Calculated properties

[Zn(SO4)(OH)(H2O)4]− in water, octahedral, singlet, ligand bound by 1 sulfuryl O; ligand, in any protonation state: sulfate by B3LYP-D4/C-PCM with 12 explicit outer waters -> mean bond length from Zn to the ligand's sulfuryl O 2.130 Å, ⟨r(Zn–OOH)⟩ 2.010 Å, average Zn–OH₂ bond length 2.187 Å, H-bond count with outer waters (solute as donor) 5, count of accepted hydrogen bonds from outer-sphere water 9
[Zn(HSO4)(H2O)5]+ (solvent: water), octahedral, singlet, ligand bound by 1 sulfuryl O, protonated at sulfuryl O; ligand, in any protonation state: sulfate by B3LYP-D4/C-PCM with 12 explicit outer waters -> mean bond length from Zn to the ligand's sulfuryl O 2.204 Å, average Zn–OH₂ bond length 2.122 Å, H-bond count with outer waters (solute as donor) 9, count of accepted hydrogen bonds from outer-sphere water 5